First-principles data

Cu2 F3 K1 S2 Si1 (No. 81) by HSE06 => volume 22.7 Å³ per atom
strontium hafnium oxide (No. 62), (010) surface by r2SCAN => surface energy 1.32 J/m²
SrLaVO5 (P21/c) by HSE06 => scattering efficiency of the strongest Raman line above 50 cm⁻¹ in HSE06 83.4 10⁻⁹ per cm and steradian, scattering efficiency of all the Raman lines above 50 cm⁻¹, longitudinal ones aside, in HSE06 599.4 10⁻⁹ per cm and steradian, share of the strongest Raman line in the spectrum's area, in HSE06 14 %, highest vibration at Γ, without the longitudinal shift, in HSE06 958 cm⁻¹
As3 Sb4 Sn1 (No. 6) by r2SCAN => spin polarisation of the current, negative for the minority spin 0.00 %, lowest plasma frequency of any direction 3.01 eV, highest plasma frequency of any direction 3.70 eV, resistivity times mean free path 34.2 10⁻¹⁶ Ω m², resistivity times mean free path, along the best axis 30.8 10⁻¹⁶ Ω m², resistivity times mean free path, along the worst axis 42.6 10⁻¹⁶ Ω m²
Al2GeO5 (I41/amd) by HSE06 => formation energy -2.56 eV per atom
InSi2P (Pmn21), (010) surface by r²SCAN+rVV10 (remark: may be polar) => surface energy 1.04 J/m²
LiMn2Te3 (lithium manganese telluride) (No. 160) by r2SCAN => volume 26.5 Å³ per atom
PtSi2 (platinum silicide) (No. 205) by r²SCAN, from the Fermi surface => mean plasma frequency 5.21 eV
K2Be2Si3O9 (P21/c) by r2SCAN => bulk modulus 79 GPa
M′-samarium orthotantalate by r2SCAN => highest vibration at Γ, without the longitudinal shift 810 cm⁻¹, strongest Raman line between 120 and 400 cm⁻¹ 275 cm⁻¹, scattering efficiency of the strongest Raman line between 120 and 400 cm⁻¹ 107.6 10⁻⁹ per cm and steradian, share of the strongest Raman line between 120 and 400 cm⁻¹ in the spectrum's area 14 %, scattering efficiency of all the Raman lines between 120 and 400 cm⁻¹, longitudinal ones aside 282.2 10⁻⁹ per cm and steradian
Bi2 F2 Hf1 O4 (No. 139) by HSE06 => volume 13.2 Å³ per atom
La-Au-Bi compound La3Au3Bi4 (No. 220) by r²SCAN+rVV10 => volume 27.6 Å³ per atom
manganese distannide (No. 140), double counting: fixed, bands: r2scan, kelvin: 600 by r²SCAN+DMFT at 600 K with a fixed double counting => resistivity's change with a tenth of the assumed scattering rate 3 %, paramagnet's power factor at 600 K by DMFT 0.3 μW/(cm K²), paramagnet's electronic thermal conductivity at 600 K by DMFT 13.0 W/(m K)
Al1 Br3 Cl2 Se1 Te1 Y2 (No. 5) by r²SCAN with the gap of HSE06, with independent particles => film's extinction coefficient k at 193 nm 1.22, film's refractive index n at 193 nm 2.21
Br1 N2 O8 Rh1 Si4 (No. 11) by HSE06 => calculated band gap 2.51 eV
RbAgIn2Te4 (rubidium silver indium telluride) (No. 15) by HSE06 => calculated least direct gap 1.57 eV
V-Mn-Fe compound VMnFe2 (No. 225) by r2SCAN => net magnetic moment 1.35 μB per atom
C2 La2 N1 (No. 141) by r2SCAN => ratio of the second-greatest to the greatest of the three principal plasma energies 1, share of sunlight that a flat surface absorbs 60 %, transmittance of daylight through a film 200 nm thick 1 %, plasmonic quality −ε1/ε2 at 555 nm 0.00, reflectance at 555 nm 26 %, contrast of the reflectance between polarisations at 555 nm 18 points
RaNiO3 (R-3m) by HSE06 => calculated band gap 1.60 eV
Pd-Pb-Bi compound PdPb2Bi2 (No. 129) by isotropic Eliashberg theory in r²SCAN => superconducting temperature by isotropic Eliashberg theory 5.9 K
fluorite-type niobium dihydride (No. 225), spin-orbit: if heavy by r2SCAN => logarithmic mean energy of the phonons that couple in r2SCAN, with any correction for spin-orbit coupling 22.3 meV, London penetration depth without defects in r2SCAN, with any correction for spin-orbit coupling 39 nm, coherence length without defects in r2SCAN, with any correction for spin-orbit coupling 549 nm, spread of the superconducting gap over the Fermi surface in r2SCAN, with any correction for spin-orbit coupling 25 %, product of λ and the phonons' mean square energy in r2SCAN, with any correction for spin-orbit coupling 1096 meV²
Gd1 Lu1 O4 (No. 8), temperature: 300 by Boltzmann equation in PBEsol (remark: without scattering by spins) => mean lattice thermal conductivity at 300 K by the Boltzmann equation in PBEsol 14.13 W/(m K), lattice thermal conductivity in its worst direction at 300 K by the Boltzmann equation in PBEsol 12.42 W/(m K), ratio of the best direction's lattice thermal conductivity to the worst's at 300 K by the Boltzmann equation in PBEsol 1.23
Li2Ni3TiO8 (lithium nickel titanium oxide) (No. 19) by r²SCAN+U (remark: the magnetic order is undecided) => net magnetic moment 0.14 μB per atom
jadeite (NaAlSi2O6) (No. 15), temperature: 300 by r2SCAN => lattice thermal conductivity along c at 300 K by the Boltzmann equation in r2SCAN 12.03 W/(m K) [expt.: thermal conductivity = 5.62 W/(m K) (jadeite, 298 K)]